DFT results

single Ru adatom at an A step (with a square microfacet), with Sn in every third site of its edge, of Ru(0001) by transition-state theory on RPBE with PBEsol's prefactor (remark: the same calculation in r2SCAN+rVV10 missed its lab check on barriers; the adatom is metastable, as it's lower once it enters or rearranges the surface; functionals disagree on its spin; the added element's arrangement is assumed; the prefactor is assumed, and may be tenfold off) → push-out rate per path for descending the step at 25 °C 120000 s⁻¹, push-out rate per path for descending the step at 100 °C 3.7e+06 s⁻¹, push-out rate per path for descending the step at 250 °C 1.9e+08 s⁻¹, push-out rate per path for descending the step at 400 °C 1.7e+09 s⁻¹